DFT results

| Formula | Symmetry | System | Functional | Lattice constant a [Å] | Lattice constant c [Å] | Density [g/cm³] | Mean distance to the nearest neighbour [Å] | Shortest distance from C to its first shell of neighbours [Å] | Longest distance from C to its first shell of neighbours [Å] |
|---|---|---|---|---|---|---|---|---|---|
| C$_{3}$GeSn$_{4}$ | No. 156 | under uniaxial strain of +2% in the [1$\bar{1}$00] direction | rev-vdW-DF2 | 3.758 | 12.65 | 6.325 | 2.260 | 2.208 | 2.271 |